At the DFT-r2SCAN level, the (011) surface plane of monoclinic Al₂O₇Ra₄ (P2₁/c, #14) shows an E_surf of 0.8 J/m^2.
According to r2SCAN+rVV10, the (0001) surface of Sb2TeCl (R-3m) has an E_surf of 0.1 J/m^2.
At the DFT-r2SCAN level, the (21-30) surface of Zr6NiBi2 (P-62m) (no spin) shows an E_surf of 1.5 J/m^2.
According to DFT-r2SCAN, the (331̄) surface plane of monoclinic HgSe₃Zn₂ (Cc, #9) has an E_surf of 0.3 J/m^2.
According to DFT-r2SCAN, the (101) surface of TbMn4Al8 (I4/mmm) has an E_surf of 1.6 J/m^2.
According to DFT-r2SCAN, the (001) surface plane of tetragonal CuLiO (I4/mmm, #139) has an E_surf of 0.6 J/m^2.
At the DFT-r2SCAN level, the (150) surface plane of orthorhombic CHf₃Sb (Cmcm, #63) shows an E_surf of 1.6 J/m^2.
According to DFT-r2SCAN, the (001) surface plane of monoclinic In₆S₇ (P2₁/m, #11) has an E_surf of 0.2 J/m^2.
According to r2SCAN+rVV10, the (110) surface plane of monoclinic In₂Li₂S₆Si (Cc, #9) has an E_surf of 0.5 J/m^2.
At the DFT-r2SCAN level, the (202̄1) surface plane of hexagonal Ga₃Tb (P6₃/mmc, #194) shows an E_surf of 1.1 J/m^2.
At the DFT-r2SCAN level, the (110) surface plane of orthorhombic F₇KSc₂ (Cmmm, #65) (remark: perhaps lowered by a distortion) shows an E_surf of 1.2 J/m^2.
According to DFT-r2SCAN, the (015) surface plane of orthorhombic B₄NbW₂ (Immm, #71) has an E_surf of 2.3 J/m^2.